DFT results

| compound | case | theory | remark | E_seg (best site, relative to the matching site in bulk MoSi2, negative if bound) [eV] |
|---|---|---|---|---|
| silver replacing silicon at a (112)[1-10] symmetrical tilt boundary in C11b MoSi2 | segregant areal density 1.22 nm^-2 | RPBE | not checked against measurements | -0.87 |